dried amorphous SiO2, with strained, exposed Si and 1.4 free OH per nm², surface Si atom (bonded to 3 O, and to F of the adsorbate; 1.2 Å below the adsorbate-free surface's top heavy atom) beside reacted HfF4 (split into F2Hf (on O) and 2 × F (on Si)), coverage 0.69 per nm² by r²SCAN+rVV10 (remark: one small patch, and a learned potential made the glass; the surface is metastable, as it has a lower form; other products may be lower) → shortest Si–O bond length 1.60 Å, maximum bond distance r_max(Si–O) 1.63 Å, Si(surface)-F(adsorbate) bond distance 1.57 Å